Computed values

Q: What does r2SCAN, from the optical spectrum give for MgHg2 in I4/mmm, #139?
A: The plasma energy of the free electrons is 6.90 eV.